Ba5Al5Pb (P-6m2), r2SCAN structure | r2SCAN + spin-orbit coupling + Boltzmann transport with a constant mean free path (remark: the same calculation in r2SCAN missed its lab check) | weak-field ordinary Hall coefficient at 295 K with the magnetic field along the a axis: 11.4 ×10⁻¹⁰ m³/C | initial slope dρ_H/dB of the ordinary Hall resistivity at 295 K for B ∥ c (negative if electron-like): -5.22 ×10⁻¹⁰ m³/C | directional mean of the ordinary Hall coefficient for ωcτ ≪ 1 at 295 K (RH < 0 for electrons): 5.86 ×10⁻¹⁰ m³/C
HfRhSn (P-62c), r2SCAN structure | r2SCAN + spin-orbit coupling + Boltzmann transport with a constant mean free path (remark: the same calculation in r2SCAN missed its lab check; so anisotropic that a polycrystal's value can lie far from the mean) | weak-field ordinary Hall coefficient at 295 K with the magnetic field along the a axis: -4.46 ×10⁻¹⁰ m³/C | initial slope dρ_H/dB of the ordinary Hall resistivity at 295 K for B ∥ c (negative if electron-like): -28.8 ×10⁻¹⁰ m³/C | directional mean of the ordinary Hall coefficient for ωcτ ≪ 1 at 295 K (RH < 0 for electrons): -12.6 ×10⁻¹⁰ m³/C
CrB-type nickel monoboride, axes a < c < b | RPBE + Boltzmann transport with electron-phonon scattering (remark: the same calculation in r2SCAN missed its lab check on Hall coefficients for a constant mean free path) | weak-field ordinary Hall coefficient at 295 K with the magnetic field along the a axis: 0.942 ×10⁻¹⁰ m³/C | initial slope dρ_H/dB of the ordinary Hall resistivity for B ∥ b at 295 K (negative if electron-like): 4.06 ×10⁻¹⁰ m³/C | initial slope dρ_H/dB of the ordinary Hall resistivity at 295 K for B ∥ c (negative if electron-like): 1.46 ×10⁻¹⁰ m³/C | directional mean of the ordinary Hall coefficient for ωcτ ≪ 1 at 295 K (RH < 0 for electrons): 2.15 ×10⁻¹⁰ m³/C | phonon-limited Hall mobility at 295 K from direction-averaged transport coefficients: 20 cm² V⁻¹ s⁻¹
CaAu2Si2 (I4/mmm), r2SCAN structure | r2SCAN + Boltzmann transport with a constant relaxation time (remark: this method missed its lab check on Hall coefficients for a constant mean free path) | weak-field ordinary Hall coefficient at 295 K with the magnetic field along the a axis: -0.272 ×10⁻¹⁰ m³/C | initial slope dρ_H/dB of the ordinary Hall resistivity at 295 K for B ∥ c (negative if electron-like): -0.138 ×10⁻¹⁰ m³/C | directional mean of the ordinary Hall coefficient for ωcτ ≪ 1 at 295 K (RH < 0 for electrons): -0.227 ×10⁻¹⁰ m³/C
cubic zirconium nitride, r2SCAN structure | r2SCAN + spin-orbit coupling + Boltzmann transport with a constant mean free path (remark: the same calculation in r2SCAN missed its lab check) | ordinary Hall coefficient for ωcτ ≪ 1 at 295 K (RH < 0 for electrons): -1.22 ×10⁻¹⁰ m³/C
CaIn (Pm-3m), r2SCAN structure | HSE06 + Boltzmann transport with a constant mean free path (remark: the same calculation in r2SCAN missed its lab check; the lattice has imaginary phonons at 295 K in one or more functionals; the mean Hall coefficient's sign depends on the scattering that is assumed) | ordinary Hall coefficient for ωcτ ≪ 1 at 295 K (RH < 0 for electrons): 0.812 ×10⁻¹⁰ m³/C
γ-Nb4N3 (I4/mmm), r2SCAN structure | HSE06 + Boltzmann transport with a constant mean free path (remark: the same calculation in r2SCAN missed its lab check; a component's sign depends on the scattering that is assumed) | weak-field ordinary Hall coefficient at 295 K with the magnetic field along the a axis: 0.359 ×10⁻¹⁰ m³/C | initial slope dρ_H/dB of the ordinary Hall resistivity at 295 K for B ∥ c (negative if electron-like): -0.234 ×10⁻¹⁰ m³/C | directional mean of the ordinary Hall coefficient for ωcτ ≪ 1 at 295 K (RH < 0 for electrons): 0.162 ×10⁻¹⁰ m³/C
BaPtP (P213), r2SCAN structure | PBEsol + Boltzmann transport with a constant mean free path (remark: the same calculation in r2SCAN missed its lab check; the mean Hall coefficient's sign depends on the scattering that is assumed) | ordinary Hall coefficient for ωcτ ≪ 1 at 295 K (RH < 0 for electrons): 20.3 ×10⁻¹⁰ m³/C
Mg4Rh7As6 (Im-3m), r2SCAN structure | LAK + Boltzmann transport with a constant relaxation time (remark: the same calculation in r2SCAN missed its lab check on Hall coefficients for a constant mean free path) | ordinary Hall coefficient for ωcτ ≪ 1 at 295 K (RH < 0 for electrons): 6.78 ×10⁻¹⁰ m³/C
PtIn (C2/m), r2SCAN structure, axes b < c < a | r2SCAN + Boltzmann transport with a constant mean free path (remark: this method missed its lab check; the bands' parts of the mean Hall coefficient nearly cancel, so unequal scattering could change even its sign; so anisotropic that a polycrystal's value can lie far from the mean) | directional mean of the ordinary Hall coefficient for ωcτ ≪ 1 at 295 K (RH < 0 for electrons): 0.086 ×10⁻¹⁰ m³/C
Mg3Au (P-3c1), r2SCAN structure | LAK + Boltzmann transport with a constant relaxation time (remark: the same calculation in r2SCAN missed its lab check on Hall coefficients for a constant mean free path; a component's sign depends on the scattering that is assumed) | weak-field ordinary Hall coefficient at 295 K with the magnetic field along the a axis: 1.59 ×10⁻¹⁰ m³/C | initial slope dρ_H/dB of the ordinary Hall resistivity at 295 K for B ∥ c (negative if electron-like): 0.092 ×10⁻¹⁰ m³/C | directional mean of the ordinary Hall coefficient for ωcτ ≪ 1 at 295 K (RH < 0 for electrons): 1.09 ×10⁻¹⁰ m³/C
LaPdCd2 (Cmcm), r2SCAN structure, axes a < c < b | HSE06 + Boltzmann transport with a constant mean free path (remark: the same calculation in r2SCAN missed its lab check; a component's sign depends on the scattering that is assumed; so anisotropic that a polycrystal's value can lie far from the mean) | weak-field ordinary Hall coefficient at 295 K with the magnetic field along the a axis: 1.11 ×10⁻¹⁰ m³/C | initial slope dρ_H/dB of the ordinary Hall resistivity for B ∥ b at 295 K (negative if electron-like): 4.85 ×10⁻¹⁰ m³/C | initial slope dρ_H/dB of the ordinary Hall resistivity at 295 K for B ∥ c (negative if electron-like): 4.09 ×10⁻¹⁰ m³/C | directional mean of the ordinary Hall coefficient for ωcτ ≪ 1 at 295 K (RH < 0 for electrons): 3.35 ×10⁻¹⁰ m³/C